DFT results

[rev-vdW-DF2] LaAg2InO4 (P-3m1) (remark: doubtful): hole effective mass (harmonic mean over directions) = 2.986 m_e
[vdW-DF2] Al₆Zn₄AgMg (C2/m): formation energy = 0.03 eV atom⁻¹